[Stillinger-Weber (force field)] cubic ordered HgTe0.75Se0.25 (No. 215): polycrystalline shear modulus in the Voigt-Reuss-Hill approximation = 15.23 GPa, Young's modulus (Voigt–Reuss–Hill average) = 41.01 GPa, elastic stiffness c11 = 59.57 GPa, elastic stiffness c12 = 36.83 GPa, elastic stiffness c44 = 18.53 GPa, isotropic Poisson ratio (VRH) = 0.346
[SevenNet-l3i5 (machine-learned potential)] monoclinic Pb2 Sc2 Te5 (No. 8): polycrystalline shear modulus in the Voigt-Reuss-Hill approximation = 14.95 GPa, Young's modulus (Voigt–Reuss–Hill average) = 38.27 GPa, isotropic Poisson ratio (VRH) = 0.280, vL (polycrystal) = 2.795 km/s, transverse sound velocity vt of the polycrystalline aggregate = 1.545 km/s, elastic Debye temperature θD = 158.8 K
[PET-MAD-S 1.6 (machine-learned potential)] ZrPdPb2 (P4/nmm): polycrystalline shear modulus in the Voigt-Reuss-Hill approximation = 24.32 GPa, Young's modulus (Voigt–Reuss–Hill average) = 65.47 GPa, elastic stiffness c11 = 96.39 GPa, elastic stiffness c12 = 53.61 GPa, elastic stiffness c13 = 55.94 GPa, elastic stiffness c33 = 116.4 GPa
[PET-OMAD-S (machine-learned potential)] ScTaIn2As2 (F222): polycrystalline shear modulus in the Voigt-Reuss-Hill approximation = 55.23 GPa, Young's modulus (Voigt–Reuss–Hill average) = 141.5 GPa, isotropic Poisson ratio (VRH) = 0.281, vL (polycrystal) = 4.516 km/s, transverse sound velocity vt of the polycrystalline aggregate = 2.493 km/s, elastic Debye temperature θD = 310.8 K
[SevenNet-l3i5+D3(BJ) (machine-learned potential)] hexagonal ordered In0.5Ga0.5S0.5Se0.5 (No. 187): polycrystalline shear modulus in the Voigt-Reuss-Hill approximation = 13.08 GPa, Young's modulus (Voigt–Reuss–Hill average) = 34.85 GPa, elastic stiffness c11 = 75.00 GPa, elastic stiffness c12 = 34.65 GPa, elastic stiffness c13 = 14.40 GPa, elastic stiffness c33 = 48.63 GPa
[MACE-MPA-0 (machine-learned potential)] orthorhombic Hf1 O5 Sc2 (No. 36): polycrystalline shear modulus in the Voigt-Reuss-Hill approximation = 67.44 GPa, Young's modulus (Voigt–Reuss–Hill average) = 176.8 GPa, isotropic Poisson ratio (VRH) = 0.310, vL (polycrystal) = 6.822 km/s, transverse sound velocity vt of the polycrystalline aggregate = 3.577 km/s, elastic Debye temperature θD = 497.5 K
[GFN1-xTB (tight binding)] h-boron nitride (No. 194): polycrystalline shear modulus in the Voigt-Reuss-Hill approximation = 79.68 GPa, Young's modulus (Voigt–Reuss–Hill average) = 197.6 GPa, ΔE relative to P-6m2 = -0.34 meV per atom, isotropic Poisson ratio (VRH) = 0.240; vs expt.: Young's modulus 84 GPa (h-BN, ceramic, 298 K), Poisson's ratio 0.1 (hexagonal, ceramic, hot isostatically pressed, porosity up to 2%); BN (cubic, F-43m): shear modulus 405 GPa (polycrystal, 298 K, binderless sintered, grain size 2-12 um)
[PET-OMAD-S (machine-learned potential)] orthorhombic As1 In1 Pd2 (No. 31): polycrystalline shear modulus in the Voigt-Reuss-Hill approximation = 35.79 GPa, Young's modulus (Voigt–Reuss–Hill average) = 97.84 GPa, isotropic Poisson ratio (VRH) = 0.367, vL (polycrystal) = 4.211 km/s, transverse sound velocity vt of the polycrystalline aggregate = 1.931 km/s, elastic Debye temperature θD = 249.9 K